[r2SCAN] Mo1 Pt1 [P4/mmm]: density = 15.96 g/cm3, average distance from each atom to its closest neighbor = 2.708 Å, unit-cell edge length a = 2.708 Å, unit-cell edge length c = 4.131 Å, average Pt-site bond length (12 nearest neighbors) = 2.780 Å [expt.: Mo1 Pt1 (phase not stated): density = 15.7 g/cm³ (approximate)]
[r2SCAN] In4Ni4BiSb3 [P-43m]: density = 8.578 g/cm3, average distance from each atom to its closest neighbor = 2.689 Å, unit-cell edge length a = 6.262 Å, mean Sb–neighbor distance (4 nearest neighbors) = 2.689 Å, mean Bi–neighbor distance (4 nearest neighbors) = 2.781 Å
[r2SCAN+D3(BJ)] Hf2TiSe6 [P-3m1]: density = 6.719 g/cm3, average distance from each atom to its closest neighbor = 2.630 Å, unit-cell edge length a = 3.690 Å, unit-cell edge length c = 18.41 Å, average Se-site bond length (3 nearest neighbors) = 2.630 Å
[r2SCAN] In2MnMgF6 [Fm-3m]: density = 4.915 g/cm3, average distance from each atom to its closest neighbor = 2.210 Å, unit-cell edge length a = 8.298 Å, average Mg-site bond length (6 nearest neighbors) = 2.013 Å
[r2SCAN] P1 Pt1 Sc1 [F-43m]: density = 8.288 g/cm3, average distance from each atom to its closest neighbor = 2.603 Å, unit-cell edge length a = 6.011 Å, average P-site bond length (4 nearest neighbors) = 2.603 Å
[HSE06] Ga3 Hf2 Ir3 Mg3 Ti1 [Imm2]: density = 11.11 g/cm3, average distance from each atom to its closest neighbor = 2.682 Å, unit-cell edge length a = 4.462 Å, cell parameter along the b axis = 13.37 Å, unit-cell edge length c = 6.330 Å, mean Ti–neighbor distance (8 nearest neighbors) = 2.660 Å
[r2SCAN] PtNi4Al5 [P4/mmm]: density = 7.638 g/cm3, average distance from each atom to its closest neighbor = 2.501 Å, unit-cell edge length a = 2.901 Å, unit-cell edge length c = 14.59 Å, average Pt-site bond length (8 nearest neighbors) = 2.645 Å
[r2SCAN] K1 P1 Sr1 [R-3m]: density = 2.538 g/cm3, average distance from each atom to its closest neighbor = 3.087 Å, unit-cell edge length a = 5.327 Å, unit-cell edge length c = 25.20 Å, average K-site bond length (6 nearest neighbors) = 3.305 Å
[r2SCAN] Cu6 Ti2 W1 [P6/mmm]: density = 9.466 g/cm3, average distance from each atom to its closest neighbor = 2.456 Å, unit-cell edge length a = 7.282 Å, unit-cell edge length c = 2.524 Å, average W-site bond length (14 nearest neighbors) = 2.702 Å
[r2SCAN] Al1 Mg1 Zn1 [F-43m]: density = 3.368 g/cm3, average distance from each atom to its closest neighbor = 2.653 Å, unit-cell edge length a = 6.128 Å, average Al-site bond length (4 nearest neighbors) = 2.653 Å
[r2SCAN] Cd3Hg3S2Se4 [P1]: density = 6.526 g/cm3, average distance from each atom to its closest neighbor = 2.591 Å, unit-cell edge length a = 7.431 Å, cell parameter along the b axis = 7.435 Å, unit-cell edge length c = 7.436 Å, mean Cd–neighbor distance (4 nearest neighbors) = 2.613 Å
[r2SCAN] Hg5 Mg1 Se2 Te4 [P3m1]: density = 7.068 g/cm3, average distance from each atom to its closest neighbor = 2.750 Å, unit-cell edge length a = 4.551 Å, unit-cell edge length c = 22.21 Å, average Mg-site bond length (4 nearest neighbors) = 2.786 Å